Simulation summary

a Ge dangling bond (backed by three Ge) with added F near the interface of SiO2 on Ge(001) (1.0 Å into the Ge from interface 2) was studied in r2SCAN (remark: one site in one model; shallow levels aren't counted; a lower structure may be missing), where its most stable charge state over the full Ge bandgap equals 0.00 e.

a Ge dangling bond (backed by three Ge) with added OH near the interface of GeO2 on Ge(001) (0.8 Å into the Ge from interface 1) was studied in r2SCAN (remark: one site in one model; shallow levels aren't counted; a lower structure may be missing), where its most stable charge state over the full Ge bandgap equals 0.00 e.